Computed values

1. Zr<sub>2</sub>HfS<sub>2</sub>Se<sub>4</sub> (No. 156), -1.5% equibiaxial strain in (0001): PBEsol0 calculated band gap 1.35 eV
2. Mg<sub>2</sub>Cd<sub>2</sub>Zn<sub>3</sub>S<sub>7</sub> (No. 8): MS1 calculated band gap 2.60 eV